HSE06//r2SCAN+rVV10 gives the removal of one surface atom as SiF4(g) on hydroxylated α-quartz SiO2(0001) (9.7 geminal silanols/nm²) after adsorption of 5.6 HF/nm² (A = 1.44 nm² per surface cell) (remark: not checked against measurements; an upper bound) a removal energy at the easiest site found, with any ligands taken from the surface of 2.73 eV.
r2SCAN+rVV10 predicts that a surface Si atom (bonded to 3 Si, and to C of the adsorbate; 0.4 Å below the adsorbate-free surface's top heavy atom; one of 4 alike) beside intact adsorbed pyrrole on bare Si(100) p(2×2) surface with tilted dimers (adsorption density 0.85 nm⁻²) has a minimum bond distance r_min(Si–Si) of 2.31 Å, a longest Si–Si bond of 2.40 Å and a bond length between surface Si and adsorbate C of 1.99 Å.